First-principles data

| compound | space group | system | method | remark | result |
|---|---|---|---|---|---|
| WNbMoAl | P4mm, tetragonal | - | MACE-MPA-0 (machine-learned potential) | - | elastic stiffness constant C44 55.38 GPa; Hill-averaged Poisson ratio 0.358; longitudinal wave speed c_L in a polycrystal 5.302 km/s; polycrystalline transverse sound velocity 2.495 km/s; Debye temperature from elastic constants 330.7 K |
| Ag3SiF7 | Cm, monoclinic | (100) plane strained biaxially by +4.5% | GGA-PBEsol | doubtful: a label or description may not fit the structure that was computed | atomic volume 13.8 Å³/atom |
| NaLiSc2Te4 | I-4, tetragonal | - | r²SCAN | - | lowest optical phonon frequency at Γ (imaginary shown as negative) 40.54 1/cm; average electronic part of the relative permittivity 5.053; static refractive index n(0) averaged over directions 2.248; birefringence Δn (n_e − n_o) 0.047 |
| Ga3PAsSb | C2221 | - | PBE0+SOC | - | theoretical minimum vertical band gap 1.814 eV |